Compound  Symmetry  Case  Functional  Calculated E_g (direct) [eV]  measured
LaBiO₂Br₂  P4mm, #99  in the LaBiO₂Cl₂ lattice  SCAN  2.715  -
C₄Te₆  P2₁/c, #14  -  GW (G₀W₀@HSE06)  1.215  -
Sc₂InN₃  P2₁/m, #11  -  DFT-HSE06  2.433  -
AlBN₂  P4̄m2, #115  pressurized to 10 GPa  B1WC  4.316  -
CsK₂AsO₄  I4̄2m, #121  pressurized to 2.5 GPa  TASK  6.497  -
Hf₄Se₃S₅  P3m1, #156  -  HSE06+D3(BJ)  1.452  -
Ca₄Zn₂SbAsBi₂  Cm, #8  -  TASK  1.093  -
BeCd₂STe₂  P6₃mc, #186  in the BeZn₂STe₂ lattice  DFT-HSE06  1.444  -
SbSI (antimony sulfide iodide)  P3m1, #156  -  HSE06+D3  2.139  SbSI (phase not stated): smallest direct gap = 2.03 eV (thermoabsorption)
BaSr₃Mg₂As₄  Cm, #8  ε = +1.5% along [001], all other strain components zero  DD-r²SCANH  1.974  -
Rb₃NbSeTe₃  R3m, #160  +2.4% (0001) biaxial strain, out-of-plane dimension fixed  DFT-r2SCAN  1.533  -
GaAlAsSb  P3m1, #156  pressurized to 4 GPa  TASK  1.648  -